DFT results

When skutterudite-type NiSb₃ ((110) plane strained biaxially by -1%) is calculated with MACE-MPA-0 (machine-learned potential), the elastic strain energy is 2.121 meV/atom and the average in-plane stress (σ_xx + σ_yy)/2 (tensile > 0) is -1.396 GPa.

We ran r2SCAN on omega-titanium (remark: without LO-TO splitting) and found that its highest Γ-point phonon frequency is 235 cm⁻¹.

We ran PBEsol on Al2AsSb (P-4m2) (on the lattice of Ga2AsSb) and found that its elastic modulus C33 is 93.80 GPa, its elastic modulus C44 is 42.65 GPa, its VRH Poisson's ratio is 0.277, its longitudinal sound speed in the polycrystalline material is 5.178 km/s, its S-wave velocity of the polycrystalline material is 2.876 km/s and its Debye temperature from elastic constants is 322.9 K.

When 33R-SiC (R3m) is calculated with GFN1-xTB (tight binding), the hole effective mass (harmonic mean over directions) is 0.927 m_0. In experiments on SiC (4H, P63mc), the hole mass is 1 m_e (300 K).